DFT results

- rhombohedral PtRh (R-3m, rhombohedral): PBE density of states N(E) averaged over approximately EF ± 0.2 eV 1.798 states/eV per atom, mean Fermi velocity ⟨vF⟩ 4.097 10⁵ m/s
- rhombohedral AuBiOSe (R3m, rhombohedral): PBEsol density of states N(E) averaged over approximately EF ± 0.2 eV 0.172 states/eV per atom, mean Fermi velocity ⟨vF⟩ 3.618 10⁵ m/s
- germanium, two-dimensional structure: PBEsol density of states N(E) averaged over approximately EF ± 0.2 eV 0.114 states/eV per atom, mean 2D Young's modulus 54.29 N/m
- rhombohedral C4GeSn5 (R3m, rhombohedral), -0.75% biaxial strain in the (0001) plane: rev-vdW-DF2 density of states N(E) averaged over approximately EF ± 0.2 eV 0.217 states/eV per atom, energy relative to the unstrained structure 0.554 meV/atom, average in-plane stress (σxx + σyy)/2 (tensile > 0) -0.913 GPa